DFT results

Crystal; Space group; Case; Method; Result
CGd6Mg23; Fm-3m, No. 225; 155Gd Mössbauer spectrum; r²SCAN; "gadolinium isomer shift δIS (rel. to source in SmPd3 matrix) 0.38 mm/s; Mössbauer quadrupole coupling of gadolinium -3.22 mm/s; zz component of the Gd electric-field-gradient tensor in its principal axis system -7.31 ×10²¹ V/m²; asymmetry parameter of the electric field gradient at Gd 0.01"
Gd2Co17; R-3m; 155Gd Mössbauer spectrum; r²SCAN; "gadolinium isomer shift δIS (rel. to source in SmPd3 matrix) 0.21 mm/s; Mössbauer quadrupole coupling of gadolinium 3.32 mm/s; zz component of the Gd electric-field-gradient tensor in its principal axis system 7.53 ×10²¹ V/m²; asymmetry parameter of the electric field gradient at Gd 0.00"
GdH2I4U; P-6m2, No. 187; 155Gd Mössbauer spectrum; r2SCAN+rVV10; "gadolinium isomer shift δIS (rel. to source in SmPd3 matrix) 0.64 mm/s; Mössbauer quadrupole coupling of gadolinium 2.66 mm/s; zz component of the Gd electric-field-gradient tensor in its principal axis system 6.05 ×10²¹ V/m²; asymmetry parameter of the electric field gradient at Gd 0.01"
Gd2O6Pu; Immm, No. 71; 155Gd Mössbauer spectrum; r²SCAN; "gadolinium isomer shift δIS (rel. to source in SmPd3 matrix) 0.55 mm/s; Mössbauer quadrupole coupling of gadolinium 2.38 mm/s; zz component of the Gd electric-field-gradient tensor in its principal axis system 5.40 ×10²¹ V/m²; asymmetry parameter of the electric field gradient at Gd 0.40"
Au7Gd3Sn3; P63/m, No. 176; 155Gd Mössbauer spectrum; r²SCAN; "gadolinium isomer shift δIS (rel. to source in SmPd3 matrix) 0.53 mm/s; Mössbauer quadrupole coupling of gadolinium -4.53 mm/s; zz component of the Gd electric-field-gradient tensor in its principal axis system -10.3 ×10²¹ V/m²; asymmetry parameter of the electric field gradient at Gd 0.31"
GdIn2Pd; Cmcm, No. 63; 155Gd Mössbauer spectrum; r²SCAN; "gadolinium isomer shift δIS (rel. to source in SmPd3 matrix) 0.47 mm/s; Mössbauer quadrupole coupling of gadolinium 4.07 mm/s; zz component of the Gd electric-field-gradient tensor in its principal axis system 9.26 ×10²¹ V/m²; asymmetry parameter of the electric field gradient at Gd 0.73"
Gd3FeGaS7; P63; 155Gd Mössbauer spectrum; r²SCAN; gadolinium isomer shift δIS (rel. to source in SmPd3 matrix) 0.58 mm/s
GdPaRu2; P4/mmm, No. 123; 155Gd Mössbauer spectrum; r²SCAN; "gadolinium isomer shift δIS (rel. to source in SmPd3 matrix) 0.12 mm/s; Mössbauer quadrupole coupling of gadolinium -0.66 mm/s; zz component of the Gd electric-field-gradient tensor in its principal axis system -1.49 ×10²¹ V/m²; asymmetry parameter of the electric field gradient at Gd 0.00"
Gd2Re3Si5; P4/mnc, No. 128; 155Gd Mössbauer spectrum; r²SCAN; "gadolinium isomer shift δIS (rel. to source in SmPd3 matrix) 0.54 mm/s; Mössbauer quadrupole coupling of gadolinium 5.70 mm/s; zz component of the Gd electric-field-gradient tensor in its principal axis system 13.0 ×10²¹ V/m²; asymmetry parameter of the electric field gradient at Gd 0.25"
GdInRh; P-62m, No. 189; 155Gd Mössbauer spectrum; r²SCAN; "gadolinium isomer shift δIS (rel. to source in SmPd3 matrix) 0.29 mm/s; Mössbauer quadrupole coupling of gadolinium -1.93 mm/s; zz component of the Gd electric-field-gradient tensor in its principal axis system -4.39 ×10²¹ V/m²"
C6H10GdN3O11P2; C2/c, No. 15; 155Gd Mössbauer spectrum; r2SCAN+rVV10; "gadolinium isomer shift δIS (rel. to source in SmPd3 matrix) 0.60 mm/s; Mössbauer quadrupole coupling of gadolinium 2.85 mm/s; zz component of the Gd electric-field-gradient tensor in its principal axis system 6.47 ×10²¹ V/m²; asymmetry parameter of the electric field gradient at Gd 0.97"
hexagonal GOS; -; 155Gd Mössbauer spectrum; r²SCAN; "gadolinium isomer shift δIS (rel. to source in SmPd3 matrix) 0.51 mm/s; Mössbauer quadrupole coupling of gadolinium 0.63 mm/s; zz component of the Gd electric-field-gradient tensor in its principal axis system 1.44 ×10²¹ V/m²; asymmetry parameter of the electric field gradient at Gd 0.01"
GdCo4B4; P42/nmc; 155Gd Mössbauer spectrum; r²SCAN; "gadolinium isomer shift δIS (rel. to source in SmPd3 matrix) 0.44 mm/s; Mössbauer quadrupole coupling of gadolinium -2.63 mm/s; zz component of the Gd electric-field-gradient tensor in its principal axis system -5.97 ×10²¹ V/m²; asymmetry parameter of the electric field gradient at Gd 0.00"
Ba2GaGdS5; P-1, No. 2; 155Gd Mössbauer spectrum; r2SCAN+rVV10; "gadolinium isomer shift δIS (rel. to source in SmPd3 matrix) 0.49 mm/s; Mössbauer quadrupole coupling of gadolinium 2.65 mm/s; zz component of the Gd electric-field-gradient tensor in its principal axis system 6.02 ×10²¹ V/m²; asymmetry parameter of the electric field gradient at Gd 0.40"
Gd3In; Pm-3m, No. 221; 155Gd Mössbauer spectrum; r²SCAN; "gadolinium isomer shift δIS (rel. to source in SmPd3 matrix) 0.17 mm/s; Mössbauer quadrupole coupling of gadolinium 2.51 mm/s; zz component of the Gd electric-field-gradient tensor in its principal axis system 5.71 ×10²¹ V/m²; asymmetry parameter of the electric field gradient at Gd 0.00"
CuGdO3; R-3c, No. 167; 155Gd Mössbauer spectrum; r²SCAN; "gadolinium isomer shift δIS (rel. to source in SmPd3 matrix) 0.58 mm/s; Mössbauer quadrupole coupling of gadolinium 7.39 mm/s; zz component of the Gd electric-field-gradient tensor in its principal axis system 16.8 ×10²¹ V/m²; asymmetry parameter of the electric field gradient at Gd 0.00"
FrGdCdSe3; Cmcm; 155Gd Mössbauer spectrum; r2SCAN+rVV10; "gadolinium isomer shift δIS (rel. to source in SmPd3 matrix) 0.53 mm/s; Mössbauer quadrupole coupling of gadolinium 3.15 mm/s; zz component of the Gd electric-field-gradient tensor in its principal axis system 7.15 ×10²¹ V/m²; asymmetry parameter of the electric field gradient at Gd 0.50"
AuGd; Cmcm, No. 63; 155Gd Mössbauer spectrum; r²SCAN; "gadolinium isomer shift δIS (rel. to source in SmPd3 matrix) 0.23 mm/s; Mössbauer quadrupole coupling of gadolinium 1.33 mm/s; zz component of the Gd electric-field-gradient tensor in its principal axis system 3.03 ×10²¹ V/m²; asymmetry parameter of the electric field gradient at Gd 0.91"
GdKO8Te2; Cmcm, No. 63; 155Gd Mössbauer spectrum; r²SCAN; "gadolinium isomer shift δIS (rel. to source in SmPd3 matrix) 0.58 mm/s; Mössbauer quadrupole coupling of gadolinium -2.33 mm/s; zz component of the Gd electric-field-gradient tensor in its principal axis system -5.29 ×10²¹ V/m²; asymmetry parameter of the electric field gradient at Gd 0.50"
Gd2MgTl; Fm-3m, No. 225; 155Gd Mössbauer spectrum; r²SCAN; "gadolinium isomer shift δIS (rel. to source in SmPd3 matrix) 0.39 mm/s; Mössbauer quadrupole coupling of gadolinium -1.15 mm/s; zz component of the Gd electric-field-gradient tensor in its principal axis system -2.61 ×10²¹ V/m²; asymmetry parameter of the electric field gradient at Gd 0.00"
GdIn3Pd3Y2; Amm2, No. 38; 155Gd Mössbauer spectrum; r²SCAN; "gadolinium isomer shift δIS (rel. to source in SmPd3 matrix) 0.34 mm/s; Mössbauer quadrupole coupling of gadolinium 1.30 mm/s; zz component of the Gd electric-field-gradient tensor in its principal axis system 2.96 ×10²¹ V/m²; asymmetry parameter of the electric field gradient at Gd 0.52"
RaGdMn2O5; P4/mmm; 155Gd Mössbauer spectrum; r²SCAN; "gadolinium isomer shift δIS (rel. to source in SmPd3 matrix) 0.57 mm/s; Mössbauer quadrupole coupling of gadolinium -0.11 mm/s; zz component of the Gd electric-field-gradient tensor in its principal axis system -0.25 ×10²¹ V/m²; asymmetry parameter of the electric field gradient at Gd 0.00"
GdThAu2; Pmn21; 155Gd Mössbauer spectrum; r²SCAN; "gadolinium isomer shift δIS (rel. to source in SmPd3 matrix) 0.26 mm/s; Mössbauer quadrupole coupling of gadolinium 3.30 mm/s; zz component of the Gd electric-field-gradient tensor in its principal axis system 7.50 ×10²¹ V/m²; asymmetry parameter of the electric field gradient at Gd 0.42"
Gd3In5O12; Ia-3d, No. 230; 155Gd Mössbauer spectrum; r²SCAN; "gadolinium isomer shift δIS (rel. to source in SmPd3 matrix) 0.57 mm/s; Mössbauer quadrupole coupling of gadolinium -2.85 mm/s; zz component of the Gd electric-field-gradient tensor in its principal axis system -6.47 ×10²¹ V/m²; asymmetry parameter of the electric field gradient at Gd 0.89"
GdIrO6Rb2; Fm-3m, No. 225; 155Gd Mössbauer spectrum; r²SCAN; "gadolinium isomer shift δIS (rel. to source in SmPd3 matrix) 0.54 mm/s; Mössbauer quadrupole coupling of gadolinium -0.13 mm/s; zz component of the Gd electric-field-gradient tensor in its principal axis system -0.29 ×10²¹ V/m²; asymmetry parameter of the electric field gradient at Gd 0.00"
TlGdCu2F8; I422; 155Gd Mössbauer spectrum; r²SCAN; "gadolinium isomer shift δIS (rel. to source in SmPd3 matrix) 0.62 mm/s; Mössbauer quadrupole coupling of gadolinium 2.68 mm/s; zz component of the Gd electric-field-gradient tensor in its principal axis system 6.10 ×10²¹ V/m²; asymmetry parameter of the electric field gradient at Gd 0.00"
As2CuGd2O2Zn; P-4m2, No. 115; 155Gd Mössbauer spectrum; r²SCAN; "gadolinium isomer shift δIS (rel. to source in SmPd3 matrix) 0.51 mm/s; Mössbauer quadrupole coupling of gadolinium 5.52 mm/s; zz component of the Gd electric-field-gradient tensor in its principal axis system 12.6 ×10²¹ V/m²; asymmetry parameter of the electric field gradient at Gd 0.03"
GdK3P2S8; P21, No. 4; 155Gd Mössbauer spectrum; r2SCAN+rVV10; "gadolinium isomer shift δIS (rel. to source in SmPd3 matrix) 0.58 mm/s; Mössbauer quadrupole coupling of gadolinium -4.80 mm/s; zz component of the Gd electric-field-gradient tensor in its principal axis system -10.9 ×10²¹ V/m²; asymmetry parameter of the electric field gradient at Gd 0.15"
GdCuAl; P-62m; 155Gd Mössbauer spectrum; r²SCAN; "gadolinium isomer shift δIS (rel. to source in SmPd3 matrix) 0.31 mm/s; Mössbauer quadrupole coupling of gadolinium 1.66 mm/s; zz component of the Gd electric-field-gradient tensor in its principal axis system 3.76 ×10²¹ V/m²; asymmetry parameter of the electric field gradient at Gd 0.56"
GdSnGe; Cmcm; 155Gd Mössbauer spectrum; r²SCAN; "gadolinium isomer shift δIS (rel. to source in SmPd3 matrix) 0.58 mm/s; Mössbauer quadrupole coupling of gadolinium -1.49 mm/s; zz component of the Gd electric-field-gradient tensor in its principal axis system -3.39 ×10²¹ V/m²; asymmetry parameter of the electric field gradient at Gd 0.84"
Gd2MgGe2; P4/mbm; 155Gd Mössbauer spectrum; r²SCAN; "gadolinium isomer shift δIS (rel. to source in SmPd3 matrix) 0.48 mm/s; asymmetry parameter of the electric field gradient at Gd 0.95"
La3GdO; Pm-3m; 155Gd Mössbauer spectrum; r2SCAN+rVV10; gadolinium isomer shift δIS (rel. to source in SmPd3 matrix) -0.01 mm/s